First-principles data

formula, case, theory, shortest C-Ti bond length between adsorbate and surface [Å]
W(CO)6 adsorbed on bare TiN(100), "coverage 0.86 per nm², intact", vdW-DF2, 2.22